Computed values

Zr2CuAl (P4/mmm)
functional: DFT-r2SCAN
worst-axis resistivity scaling figure of merit ρ0 × λ: 32.8 ×10⁻¹⁶ Ω m²